Computed values

Compound & Case & Method & E(-1/-2) - E_VBM [eV] & E_CBM - E(-1/-2) [eV] \\
\hline
ZnO & Li-Na pair (Li_Zn–Na_Zn) & HSE06 & 1.05 & 1.48 \\